First-principles data

Crystal & Case & Method & Remark & Initial-state O 1s binding-energy shift (relative to its element's mean in the defect-free film) [eV] & Initial-state O 1s binding-energy shift (relative to the same atom without the defect) [eV] \\
\hline
amorphous In-Ga-O with In:Ga = 1:5 & O atom (bonded to 1 In and 3 Ga; 2.41 Å from the defect) at interstitial H (charge -1; as a hydroxyl; nearest metals Ga at 2.5 Å, In at 2.7 Å, Ga at 2.7 Å, Ga at 2.9 Å and Ga at 2.9 Å) & DFT-r2SCAN & not checked against measurements; a learned potential made the glass; metals trap two of the electrons, and in HSE06 such forms are almost never as stable as charge +1; without the cell's charged background, about 0.2 eV higher per unit of positive charge; with the core hole its sign may differ & 0.30 & -0.12 \\